Computed values

Pt10AuAlP2 in Pmmm, neutral P vacancy, 28-atom cell; DFT-PBE; mean radial displacement of the defect's first coordination shell (positive outward): -0.055 angstrom; largest host-atom relaxation distance: 0.085 angstrom
Ga₃Al₃P₄As₂ in Pmm2, neutral As(Al) center (site 1 of 3), 24-atom cell; DFT-PBE; mean radial displacement of the defect's first coordination shell (positive outward): 0.131 angstrom; largest host-atom relaxation distance: 0.137 angstrom
Si₂GeC in P1, neutral Vac(C) center (site 2 of 3), 36-atom cell; DFT-PBEsol; mean radial displacement of the defect's first coordination shell (positive outward): -0.073 angstrom; largest host-atom relaxation distance: 0.413 angstrom
ordered Ba₀.₅Ca₀.₅NbO₃ in Amm2, neutral Vac(O) center (6-fold site), 30-atom cell; DFT-PBE; mean radial displacement of the defect's first coordination shell (positive outward): -0.001 angstrom; largest host-atom relaxation distance: 0.133 angstrom
θ-Al₂O₃ in C2/m, neutral Vac(O) center (site 2 of 3), 30-atom cell; DFT-PBE; mean radial displacement of the defect's first coordination shell (positive outward): -0.070 angstrom; largest host-atom relaxation distance: 0.147 angstrom
NbFeSb in F-43m, neutral Sb vacancy, 24-atom cell; DFT-PBEsol; mean radial displacement of the defect's first coordination shell (positive outward): 0.001 angstrom; largest host-atom relaxation distance: 0.023 angstrom
BaCuGaP2 in I-4m2, neutral Cu vacancy, 25-atom cell; DFT-PBEsol; mean radial displacement of the defect's first coordination shell (positive outward): 0.040 angstrom; largest host-atom relaxation distance: 0.101 angstrom
Ti₂Pt₃Se₁₀ in P3̄m1, neutral Vac(Se) center (site 1 of 5), 45-atom cell; PBE+D3(BJ); mean radial displacement of the defect's first coordination shell (positive outward): 0.366 angstrom; largest host-atom relaxation distance: 0.389 angstrom